First-principles data

formula  space group  system  functional  remark  result
clean TiN(100)  -  one impact of a neutral 25 eV Kr atom, incident along the normal, aimed at a point 0.1 Å from the highest Ti atom, on a line that passes 0.10 Å from Ti 0.2 Å below the top and 0.10 Å from N 2.2 Å below the top, slab at 0 K, at the moment of the greatest force on the projectile  RPBE on r2SCAN geometries  not checked against measurements; one trajectory, not a mean  P.E. w.r.t. the resting slab and a non-interacting projectile 12.53 eV
InGaZnO4 quenched into the amorphous state at 270 K ps⁻¹  -  O atom (bonded to 4 Zn; 2.61 Å from the defect) at an O vacancy with one H 4.0 Å away (charge -1; as H on metal; the missing O was bonded to 2 In and 1 Ga; the metals nearest to the vacant site are Zn at 1.7 Å, In at 2.0 Å, In at 2.5 Å, Zn at 3.0 Å and Ga at 3.5 Å)  HSE06 on r2SCAN geometries  such values missed their lab check; a learned potential made the glass; it may ionize in a larger cell; metals trap two of the electrons, and in HSE06 such forms are almost never as stable as charge +1  ¹⁷O quadrupolar coupling constant C_Q -2.71 MHz
Ru  P63/mmc  ordered alloy with Cr substituting for 1 of 16 Ru atoms, charge-neutral Ru15Cr cell with P-6m2 symmetry, under [0001] uniaxial tensile stress, remaining stresses zero  RPBE  -  true tensile stress σ at ε = 12.5% 35.2 GPa; true tensile stress σ at ε = 13.8% 34.4 GPa; true tensile stress σ at ε = 15% 33.6 GPa
rutile O2Sn  -  Cl replacing O, N_defect = 1e20 cm^-3, charge state +1, free-carrier scattering omitted  HSE06 (partly with r2SCAN force constants) + T-matrix and Boltzmann transport  the same calculation in r2SCAN missed its lab check on dopants that give free carriers; the defect's scattering is probably a little low; rough, as an atom is too loosely held to be harmonic  mean phonon scattering rate at 1.5 THz due solely to defect-induced IFC changes 2.8 ns⁻¹; mean phonon scattering rate at 2 THz due solely to defect-induced IFC changes 3.0 ns⁻¹; mean phonon scattering rate at 3 THz due solely to defect-induced IFC changes 41 ns⁻¹; mean phonon scattering rate at 4 THz due solely to defect-induced IFC changes 41 ns⁻¹; mean phonon scattering rate at 6 THz due solely to defect-induced IFC changes 59 ns⁻¹; mean phonon scattering rate at 8 THz due solely to defect-induced IFC changes 72 ns⁻¹
rhombohedral BaO3Ti  -  Pb replacing Ti  r2SCAN with HSE06 band edges  -  maximum stable charge state 0.00 e; lower end of the stable charge-state range -2 e
B2Zr  P6/mmm  interstitial Rh diffusion  RPBE on r2SCAN geometries  not checked against measurements  barrier to migration parallel to the (001) plane 2.90 eV; migration barrier in all three dimensions 3.09 eV; energy cost of the true interstitial over the most stable form, where it replaces a host atom on its site 2.42 eV; interstitial migration energy Em along a path that never takes a substitutional site 0.49 eV
the third transition state in the aqueous cleavage of the Hf-O bond of Hf(OH)F2-OHf(OH)3 (a cluster model of HfO2) by H2O2 (keeping its O-O bond)  -  3 further explicit waters, etchant at 1 mol/L, a path on which the metal first binds the new group; at this point: Hf-O breaks  ωB97M-V/SMD//B3LYP-D4  -  Wiberg bond index of the Hf–O bond to the leaving group 0.07; IAO partial charge of the central Hf 1.83 e; IAO partial charge of the leaving oxygen atom -0.84 e
V_N–H pair near the Al2O3/GaN(0001) heterointerface  -  depth 6.2 Å in the GaN, N-polar (000-1) face against Al2O3, interface 2  HISS  one site in one model; the passivant doesn't stay bonded at the defect; the same calculation in HSE06 missed its lab check  defect transition level (+2/0) above EV of GaN 2.65 eV
monoclinic (P21/c) Hf0.25Zr0.75O2 with La on 6.25% of the cation sites and compensating vacancies on 1.56% of the O sites  -  stress-free, one quasi-random Zr23Hf7La2O63 cell  hybrid DFT (HSE06)  not checked against measurements  pseudocubic lattice parameter, shortest axis 5.170 Å; median of the three pseudocubic lattice parameters 5.234 Å; max(apc, bpc, cpc) 5.339 Å
Si2Ta  P6222  interstitial Cd diffusion  DFT (r2SCAN)  -  transition-state cadmium magnetic moment 0 μ_B; relaxation volume ΔV_rel at the transition state 27.1 Å³; nearest cadmium-silicon distance at the transition state 2.33 Å; nearest cadmium-tantalum distance at the transition state 2.61 Å
polar orthorhombic HfO2  Pca21  Ti–H defect pair (Ti_Hf–H_i), charge +2, spin 1/2, about C1 symmetry, nucleus: H with 1 O at 0.97 Å, 1 Ti at 2.33 Å and 1 Hf at 2.48 Å, part of the defect, 3.38 Å from the atom with the most spin  DD-PBE0 on HSE06 geometries  the electron may be partly the host's own  ¹H isotropic hyperfine coupling constant -0.13 MHz; T(¹H) (A∥ = A_iso + 2T) 1.68 MHz; atomic spin population (Voronoi partitioning) 0.000 electrons
Ni2Si  Pnma  unsupported (001) film with a thickness of 1.75 nm, made, 30 atomic layers thick, Ni surface and Si subsurface layers 0.64 Å apart on each side before relaxation, [010] transport at 300 K, resolved by projection onto atom-centered spheres  DFT (r2SCAN)  -  fraction of the ballistic conductance carried by layer 1 from the top (Ni) 5.6 %; fraction of the ballistic conductance carried by layer 2 from the top (Si) 0.9 %; fraction of the ballistic conductance carried by layer 3 from the top (Ni) 4.8 %; fraction of the ballistic conductance carried by layer 4 from the top (Ni) 4.2 %; fraction of the ballistic conductance carried by layer 5 from the top (Si) 0.7 %; fraction of the ballistic conductance carried by layer 6 from the top (Ni) 3.8 %
amorphous In-Zn oxide (In:Zn = 1:3)  -  O atom (bonded to 2 In and 1 Zn; 3.68 Å from the defect) at interstitial H (charge -1; as a hydroxyl; nearest metals Zn at 2.3 Å, Zn at 2.5 Å, Zn at 2.7 Å, In at 2.7 Å and In at 2.7 Å)  DFT (r2SCAN)  not checked against measurements; a learned potential made the glass; it may ionize in a larger cell; metals trap two of the electrons, and in HSE06 such forms are almost never as stable as charge +1; without the cell's charged background, about 0.2 eV higher per unit of positive charge; with the core hole its sign may differ  initial-state ΔBE(O 1s) vs. the O mean in the defect-free film -0.29 eV; initial-state oxygen 1s core-electron binding energy minus that of the same atom without the defect -0.05 eV
clean MgO(100) surface  -  C atom (in C5HF6O2; bonded to H and 2 C) of reacted hexafluoroacetylacetone (enol) (split into C5HF6O2 (on Mg) and H (on O)), at a coverage of 0.71/nm²  r2SCAN ΔSCF on r2SCAN+rVV10 geometries  not checked against measurements; other products may be lower  initial-state part of the C 1s shift (relative to C bonded to H and 2 C in gaseous Hhfac) -1.11 eV
SiFI2 adsorbed on Co/Si-terminated CoSi2(110)  -  -  rev-vdW-DF2  -  nearest-neighbour Si_ads–Co_surf distance 2.20 Å; shortest Si(adsorbate)–Si(surface) bond length 2.81 Å; nearest-neighbour I_ads–Co_surf distance 2.64 Å; d(F–Si) in the adsorbate 1.61 Å; longest Si-I bond length in the adsorbate 2.72 Å
low-quartz SiO2(0001) with 9.7 geminal silanols per square nanometre, in which 9.7 OH per square nanometre have been exchanged for Cl  -  one impact of a neutral 50 eV Ar atom, normal incidence, impact parameters 1.93 Å to Cl (0.7 Å above the surface) and 0.54 Å to O (1.4 Å below), slab at 0 K, depth measured from the topmost host atom, positive inward  r2SCAN molecular dynamics  the slab is thin for this impact; one trajectory, not a mean  depth of the impinging particle after 0.8 fs of simulation time -3.84 Å; depth of the impinging particle after 5 fs of simulation time -3.19 Å; depth of the impinging particle after 9.2 fs of simulation time -2.54 Å; depth of the impinging particle after 13.4 fs of simulation time -1.90 Å; depth of the impinging particle after 17.6 fs of simulation time -1.26 Å; depth of the impinging particle after 22 fs of simulation time -0.63 Å
amorphous In-Ga-Zn oxide (In:Ga:Zn = 3:2:1)  -  O atom (bonded to 3 In at 2.08 to 2.15 Å), defect-free, quenched sample 6  LAK on r2SCAN geometries  such values missed their lab check; a learned potential made the glass  ¹⁷O quadrupolar coupling constant C_Q 4.63 MHz
gaseous InMe(O2CH)  -  name: (formato)(methyl)indium  binary-encounter-Bethe (BEB) theory on Hartree-Fock orbitals with an ωB97M-V threshold  this method missed its lab check  maximum total electron ionization cross section σ_max 11.2 Å²
a Si vacancy near the interface of SiO2 on Si0.75Ge0.25(110) strained to Si  -  8.7 Å into the Si0.75Ge0.25 from interface 1, at a site bonded to 4 Si  HISS  one site in one model; one charge is only metastable; the defect moves or rebonds away from this site; a nearby site is lower; a lower state of another sort isn't counted; its rebonding leaves an atom further out short of a bond; not converged with the cell's size; the same calculation in HSE06 missed its lab check  defect transition level (-2/-3) above EV of Si0.75Ge0.25 1.22 eV
β-ZrF4(100) + 1 ZrF4 unit  -  added Zr atom (originally bonded to 6 F) carrying 2 HCOO (the surface has 2 F fewer), surface unit cell of 1.54 nm²  r2SCAN+rVV10  -  atoms-in-molecules (AIM) Bader charge of Zr 2.87 e; total Bader charge of the ligands -1.28 e; Δz(Zr), outward positive -0.06 Å; length of the shortest bond between Zr and a surface atom 2.07 Å; no. of Zr-surface bonds left 4
InP  F-43m  P primary knock-on atom (PKA), one simulation of a primary knock-on atom with 4 bonds to indium, 0 K cell of 144 atoms, launched with 17.2 eV roughly 3° off [-1-1-1] and 3° from head-on toward a bonded neighbor, launch line passing 0.1 Å from the indium atom 2.5 Å ahead  r2SCAN molecular dynamics  may be off, as a trajectory didn't conserve energy well  distance between the recoiling atom and its original site 4.39 fs into the recoil 0.45 Å; distance between the recoiling atom and its original site 5.53 fs into the recoil 0.56 Å; distance between the recoiling atom and its original site 7.99 fs into the recoil 0.78 Å; distance between the recoiling atom and its original site 12.92 fs into the recoil 1.03 Å; distance between the recoiling atom and its original site 18.62 fs into the recoil 0.90 Å; distance between the recoiling atom and its original site 26.02 fs into the recoil 0.47 Å
ZrO2:La (Pca2₁, 6.25% cation-site substitution, 1.56% of O sites vacant for charge balance)  -  -3% biaxially strained (001) film, disorder represented by a single Zr30La2O63 SQS, concerted polarization flip via Pbcm as the oxygens pass between cations from one side of their plane to the other  r2SCAN+rVV10  this method missed its lab check; real films switch at far lower fields  Ec,int from the path's maximum slope, forward direction 16.5 MV/cm; intrinsic Ec from the steepest slope of the path (backward) 17.3 MV/cm
amorphous InGaO_x (In/Ga = 2/1)  -  O atom (neighbours Ga at 1.86 Å (which has 4 O), In at 2.25 Å (5 O), In at 2.35 Å (6 O), In at 2.41 Å (6 O); 2.4 Å from the defect) at an O vacancy (charge 0; the missing O was bonded to 1 In and 2 Ga; nearest metals Ga at 1.7 Å, Ga at 2.0 Å, In at 2.4 Å, In at 2.9 Å and Ga at 3.7 Å), broadening width 1 eV, energies corrected to reproduce the experimental peak in ZnO  r2SCAN with a full core hole  not checked against measurements; a learned potential made the glass; it may ionize in a larger cell  O K-edge absorption cross section at the 1st of 3 peaks 1.39 Mb; O K-edge XAS peak cross-section (peak 2 of 3) 0.72 Mb; O K-edge NEXAFS cross section at the 3rd of 3 maxima 0.46 Mb
amorphous InZnO_x (In/Zn = 1/1)  -  O atom (bonded to 3 In and 1 Zn at 1.99 to 2.22 Å), defect-free quenched configuration #7  r2SCAN with semicore states  such values missed their lab check; a learned potential made the glass  ¹⁷O quadrupolar coupling constant C_Q -2.06 MHz
CH3CH2CHCH2 adsorbed on the Ir (100) facet  -  -  detailed balance with unit sticking on optB88-vdW//rev-vdW-DF2  the same calculation in rev-vdW-DF2 missed its lab check on binding energies  log10 of the desorption rate constant in s⁻¹ at 200 °C -0.6; log10 of the desorption rate constant in s⁻¹ at 300 °C 2.6; log10 of the desorption rate constant in s⁻¹ at 400 °C 4.8
the reaction Ni(CH2CHCH2)(Cp)* → Ni(cyclo[CCHCHCHCH])(CH2CHCH2)* + H* on Al/Ni-terminated NiAl(110) precovered with 2.1 CH3CH(CH2)CH3 per nm²  -  0.94 nm² cell  RPBE//rev-vdW-DF2  -  transition-state energy referenced to the vapor-phase reactant 2.12 eV; transition-state energy relative to that on the clean surface, both referenced to the gas phase 0.62 eV
diffusion of the pair of substitutional Sn and a vacancy on Ni sites along the (011) twin boundary in MnP-type NiSi  -  -  RPBE  not checked against measurements; the defect's lowest form includes an antisite, and might come apart  defect segregation energy, E_seg, from the NiSi bulk to the boundary (negative for attraction) -0.67 eV
amorphous oxide with a metal composition of In:Ga:Zn = 1:2:1  -  In atom (with a share of the trapped electrons; neighbours O at 2.07, 2.14 and 2.18 Å; nearest metal In at 2.84 Å; 3.03 Å from the defect) at interstitial H (charge -1; as a hydroxyl; nearest metals Ga at 2.3 Å, Ga at 2.3 Å, Zn at 2.8 Å, Zn at 3.0 Å and In at 3.0 Å)  r2SCAN ΔSCF  not checked against measurements; a learned potential made the glass; metals trap two of the electrons, and in HSE06 such forms are almost never as stable as charge +1; includes a lasting rearrangement of the glass; without the cell's charged background, about 0.2 eV higher per unit of positive charge  In 3d BE shift vs. mean In BE of the defect-free film -0.56 eV
WFCl3 + Cl⁺ + 2e⁻ channel in the electron ionization of gas-phase WFCl4  -  -  CCSD(T)//ωB97X-D3(BJ)  not checked against measurements  thermochemical threshold Eth(0 K) 15.92 eV
amorphous InZnO_x (In/Zn = 2/1)  -  Zn atom (bonded to 5 O at 1.95 to 2.32 Å), defect-free quenched configuration #7  LAK on r2SCAN geometries  such values missed their lab check; a learned potential made the glass  ⁶⁷Zn NMR quadrupolar coupling parameter C_Q -10.4 MHz
wurtzite OZn  -  Cu–vacancy defect pair (Cu_Zn–Va_O), spin magnetic moments of 0 and 1 μB in charge states +1 and 0, respectively  hybrid DFT (HSE06)  one charge is never the lowest (negative U)  charge-state transition level (+1/0) referenced to the VBM 2.09 eV; charge-state transition level (+1/0) under the CBM 0.46 eV
In at the Σ3 (112)[1-10] symmetric tilt grain boundary in fcc Rh  -  substituting for Rh 3.6 Å from the boundary plane, one solute atom per 0.71 nm²  DFT (r2SCAN)  this method missed its lab check  ΔE_seg (bulk Rh substitutional reference, negative = exothermic segregation) -0.04 eV